compound  system  method  remark  ¹⁷O a_iso [MHz]  principal ¹⁷O HFCC (smallest in magnitude) [MHz]  ¹⁷O hyperfine principal value (intermediate in magnitude) [MHz]  largest-magnitude ¹⁷O A-tensor principal component [MHz]
a-InGaZnO₄ (cooling rate 3 K/ps)  O atom (neighbours Ga at 1.83 Å (which has 4 O), Ga at 1.87 Å (3 O), In at 2.19 Å (5 O); 3.03 Å from the defect) at an O vacancy (charge +1; the missing O was bonded to 1 In, 1 Ga and 1 Zn; nearest metals Ga at 1.9 Å, In at 2.1 Å, Zn at 2.2 Å, Ga at 3.6 Å and Ga at 3.7 Å)  LAK on r²SCAN geometries  not checked against measurements; a learned potential made the glass; this form is never the stable one in HSE06  -58.1  -48.1  -48.6  -77.7